Computed values

Cleavage along a (111) plane doped with La at Al sites in aluminum (Al) (Fm3̄m, No. 225) (1 La per 4 primitive in-plane unit cells (planar density 3.63 × 10¹⁴ cm⁻²), electrically neutral cell, fracture plane between layers initially 2.30 Å apart) was studied in RPBE on rescaled r²SCAN geometries (remark: not checked against measurements; the guests by themselves already part the crystal), where its change in the work of rigid separation from the pure host value, per lanthanum atom equals -0.27 eV, its ideal cleavage strength (rigid separation, estimated at the opening where the r2SCAN stress peaks) equals 7.01 GPa and its relative change in peak traction compared with the pure crystal, estimated at the r2SCAN peak opening equals -35.2 %.